Calculated properties

CH₂CCC(ads) on (Ni,Si)-terminated NiSi(111) (Si precoverage = 13.0 atoms/nm²), 1.16 nm² cell by rev-vdW-DF2 (remark: the surface itself rearranges) → minimum adsorbate–surface C–Si distance 1.82 Å, longest carbon-carbon bond length in the adsorbate 1.48 Å, r(C–H) within the adsorbate 1.10 Å